First-principles data

formula	space group	case	theory	remark	surface energy [J m-2]
löllingite (FeAs2)	-	(001) surface, no spin	r²SCAN	-	1.58
Ge1 Nb4 Ni1	P4/mcc	(332) surface, no spin	r²SCAN	-	2.40
Ag2 Al1 Ga1 S2 Se2	C2	(001) surface	r²SCAN	-	0.69
Tl2MoF5	C2/c	(100) surface	r²SCAN+U	-	0.18
As1 Ba1 Bi1 Zn1	I4/mmm	(105) surface	r²SCAN+rVV10	-	0.62
Zr4N	Cmce	(110) surface	r²SCAN+rVV10	-	2.26
Al1 Na1 P2 S6	Fdd2	(111) surface	r²SCAN	may be polar	0.26
Ge2 Ni1 U2	C2/m	(001) surface	r²SCAN	-	1.10
Mg6 S1 Se5	P31m	(11-20) surface	r²SCAN	-	0.53
Cr1 Te6 Ti3	C2/m	(20-1) surface	r²SCAN	-	0.28
tetradymite (Bi2Te2S)	-	(0001) surface	r²SCAN+rVV10	-	0.15
Ca1 Ni5 Si2	Immm	(011) surface, no spin	r²SCAN	-	1.78
Ga1 Sc4 Zn3	R-3m	(10-10) surface	r²SCAN	-	1.54
Cu1 Ge4 Zr2	Cmcm	(170) surface	r²SCAN+rVV10	-	1.68
BiScSe2	R-3m	(01-18) surface	r²SCAN+rVV10	perhaps lowered by a distortion	0.43
NaLi2Pb3	P6/mmm	(20-21) surface	r²SCAN	-	0.32
Ba3In4O9	R32	(01-15) surface	r²SCAN+rVV10	-	1.16
B2 Gd1 Ru3	P6/mmm	(11-21) surface	r²SCAN	-	2.21
Fe3 Ga1 Si2	P4/mmm	(103) surface, no spin	r²SCAN	-	2.14
CsCd4P3	P4/mmm	(103) surface	r²SCAN+rVV10	-	0.47
C2 Ga1 V5	Immm	(011) surface	r²SCAN+rVV10	-	2.90
Sc3AsTe	P21/m	(100) surface	r²SCAN+rVV10	-	1.07
B1 Ba3 O3 Sb1	P63/mmc	(10-13) surface	r²SCAN+rVV10	may be polar	0.83
Ag1 Sn4	Ccce	(111) surface	r²SCAN	-	0.42